DFT results

m-ZrO2, Nb atom occupying a Zr lattice site next to an O vacancy defect (Nb_Zr–Vac_O), charge -1, spin 1, on the O site with 4 Zr at a mean 2.21 Å, about C1 symmetry, nucleus: Nb with 6 O at 2.12 to 2.27 Å, part of the defect and with the most spin by HSE06 (remark: not checked against measurements) → ⁹³Nb NQCC -27.8 MHz, EFG asymmetry parameter η 0.87
β-Si3N4 (P63/m), Nb on Si's site, charge 0, spin 1/2, about Cs symmetry, nucleus: Nb with 5 N at 1.94 to 2.76 Å, part of the defect and with the most spin by DD-PBE0 on HSE06 geometries (remark: not checked against measurements) → ⁹³Nb NQCC -59.3 MHz